Computed values

formula; symmetry; method; result; experimental value
Fr2KYCl6; C2/m; r2SCAN0; energy of formation -2.5 eV per atom; -
Ti3Al4; P-6m2; r²SCAN; net moment 0.0 μB per atom; -
orthorhombic CdSiAs2 (cadmium silicon arsenide); C222; r²SCAN; "density 5.04 g/cm³; energy above competing phases 30 meV/atom; cohesive energy 3.04 eV/atom"; CdSiAs2 (chalcopyrite, I-42d): density 5.12 g/cm³ (from lattice constants)
rhombohedral TlEuS2; R-3m; r²SCAN; "density 6.43 g/cm³; energy above competing phases 18 meV/atom; cohesive energy 3.97 eV/atom; states at Fermi level 0.64 per eV per atom"; -
orthorhombic GdMoB2; Pnma; r²SCAN; "density 8.52 g/cm³; energy above competing phases 99 meV/atom; cohesive energy 5.91 eV/atom; states at Fermi level 0.49 per eV per atom"; -
triclinic MgS2O7 (magnesium pyrosulfate); P-1; GGA-PBE; "density 2.34 g/cm³; energy above competing phases -71 meV/atom; cohesive energy 4.59 eV/atom"; -
trigonal BaCe2ThO6; P-3m1; r2SCAN+U; computed least direct gap 0.77 eV; -
hexagonal MnInI3; P-6c2; r2SCAN+U+rVV10; "density 4.90 g/cm³; energy above competing phases 78 meV/atom"; -
orthorhombic EuIrGa2; Cmcm; r²SCAN; "largest atomic moment 6.71 μB; magnetisation 1.01 T; size of the spin polarisation at Fermi level 46 %; lead of parallel spins over the best other order 9 meV per magnetic atom"; -
tetragonal Nb4CoP; P4/mcc; r²SCAN; "density 8.18 g/cm³; cohesive energy 6.09 eV/atom; states at Fermi level 0.762 per eV per atom"; density 8.2 g/cm³ (Nb4CoSi type, X-ray density, X-ray diffraction)
triclinic Re3S2I3Br2; P-1; GGA-PBE; volume 37 Å³ per atom; -
orthorhombic MgMn4BeAs4; P222; r²SCAN; energy of formation -0.4 eV per atom; -